O_i near the o-Hf0.5Zr0.5O2(100)/a-SiO2 interface, 3.0 Å into the orthorhombic Hf0.5Zr0.5O2 from interface 2, bonded to 1 Hf + 2 Zr at charge +1, bonded to 1 Hf + 2 Zr at charge -2
functional: r2SCAN meta-GGA
remark: one site in one model; shallow levels aren't counted; includes a wider rearrangement of the stack; the defect moves or rebonds away from this site; its depth differs with its charge
most stable charge state for EF at the valence band maximum of orthorhombic Hf0.5Zr0.5O2: 1 e
thermodynamically stable charge state at EF = E_CBM of orthorhombic Hf0.5Zr0.5O2: -2 e

H_i near the o-Hf0.5Zr0.5O2(100)/a-Al2O3 interface, 6.5 Å from interface 1 on the orthorhombic Hf0.5Zr0.5O2 side, q = +1: bonded to 1 O, q = -1: bonded to 1 Hf and 1 Zr
functional: HISS
remark: one site in one model; shallow levels aren't counted; its depth differs with its charge
most stable charge state for EF at the valence band maximum of orthorhombic Hf0.5Zr0.5O2: 1 e
thermodynamically stable charge state at EF = E_CBM of orthorhombic Hf0.5Zr0.5O2: -1 e